{"formula": "rearranged form of bare monoclinic HfO2(001), then modified (O replaced by 2 F: 11.4 per nm²)", "case": "recoil ejection of HfF from the surface, kick along the outward normal to the group HfF as a whole with ligands that it shared with its neighbours, which has 2 Hf-O, 4 Hf-F and 1 F-Hf bonds to the surface and whose Hf lies 1.22 Å below the highest atom, 1.06 nm² cell at 0 K", "xc": "r2SCAN molecular dynamics", "remark": "not checked against measurements; may be off, as the trajectory didn't conserve energy well; it passes close to another atom; the threshold for a recoil of one of its atoms alone could be quite different", "recoil energy threshold for removal of Hf as HfF4 [eV]": 19.8}
{"formula": "aluminum nitride (AlN)", "case": "Co_Al, defect charge +2, conc. 1E20 cm-3, temp. 300 K, relaxation-time approx., w/o free-carrier scattering", "xc": "r2SCAN + T-matrix and Boltzmann transport", "remark": "this method missed its lab check on dopants that give free carriers; the defect's scattering is probably a little low", "phonon frequency at 50% cumulative lattice thermal conductivity [THz]": 3.3, "MFP at the 50% point of the phonon thermal conductivity accumulation function [nm]": 640}
{"formula": "silicon dioxide (SiO2)", "sg": "P3121", "case": "α-quartz phase, tensile loading in the [2-1-10] direction, remaining stresses relaxed to zero", "xc": "r²SCAN", "remark": "past the first instability in r2SCAN", "σ_true (tension, ε = 27.5%) [GPa]": 37.6}
{"formula": "amorphous Si2N2O surface bearing 1.7 NH2 groups, 3.4 OH groups and 3.4 NH groups per square nanometer", "case": "etch step (*NH)(*O)Si(OH)2 + H2O(g) → (*NH)Si(OH)3 + *OH (H2O breaking the Si-O back bond; once the site has reacted with 1 H2O), four-coordinate Si site, Si-O = 1.62/1.63/1.66 Å and Si-N = 1.71 Å in the initial state, 1.66 Å bond dissociates, 1.18 nm² periodic cell", "xc": "rev-vdW-DF2//r2SCAN+rVV10", "remark": "not checked against measurements; its edge-sharing tetrahedra may be unusually reactive; one patch of a glass that a learned potential made; one site of one small amorphous model; the surface is metastable, as it has a lower form", "relative energy of the product (separated reactants = 0) [eV]": 0.17}
{"formula": "silicon (Si)", "case": "Bi_Si-Pt_Si pair, energetically preferred configuration in each charge state", "xc": "HSE06", "remark": "the spin is unsure", "relaxation volume at charge +1, Fermi level at the top of the valence band [Å^3]": 13.7, "charge-state +1 relaxation volume, Fermi level pinned to the conduction band edge [Å^3]": 10.9, "biaxial strain coefficient of the formation energy ((001) plane, tensile strain positive) in charge state +1, Fermi energy at the valence-band maximum [meV/%]": -106, "strain derivative of the defect formation energy for uniaxial stress along [110] (tensile strain positive), charge state +1, EF at the VBM, minimum over defect orientations [meV/%]": -110, "max. dE_f/dε over orientations (uniaxial stress ∥ [110], tensile ε > 0, q = +1, EF = E_VBM) [meV/%]": 11}
{"formula": "bare Mo(110) surface", "case": "N atom (bonded to 2 C and Si, and to Mo of the surface; one of 2 alike) of intact adsorbed SiH2(NEt2)2, areal coverage of 0.65 per square nanometer", "xc": "r2SCAN+rVV10", "remark": "at best metastable, as a reacted form is lower", "smallest bond length d(N–C) [Å]": 1.48, "maximum N–C bond length [Å]": 1.49, "internuclear distance of the nitrogen-silicon bond [Å]": 1.81, "N–Mo(surf) bond length [Å]": 2.57, "vertical distance above the highest heavy atom of the adsorbate-free surface [Å]": 2.6}
{"formula": "Si-Sn bond oxidation in SiGeSn (modeled as a SiH3-SnH3 cluster) by peracetic acid (PAA) in aqueous solution", "case": "extra explicit H2O: 3, etchant: 1 mol/L, reaction type: multistep oxidation", "xc": "ωB97M-V/SMD//B3LYP-D4", "remark": "this method missed its lab check", "Eel(reactant complex) − Eel(separated reactants) [kJ/mol]": -26.0, "electronic energy of the adduct intermediate relative to the separated reactants [kJ/mol]": 36.5, "electronic energy of the second transition state relative to the separated reactants, Sn-O forms, Si-Sn breaks, O-O breaks and H transfer [kJ/mol]": 54.2, "electronic energy of the product complex relative to the isolated reactants [kJ/mol]": -463.8}
{"formula": "indium on the phosphorus site near the Al2O3/indium-terminated InP(001) interface", "case": "7.8 Å into the InP from interface 2, the lower cation-terminated (001) face of InP against Al2O3, at a site bonded to 4 In", "xc": "r²SCAN", "remark": "one site in one model; includes a wider rearrangement of the stack; the same calculation in HSE06 missed its lab check", "Hubbard U of the defect level, U_eff, with q = +2 as the middle charge state [eV]": 0.37}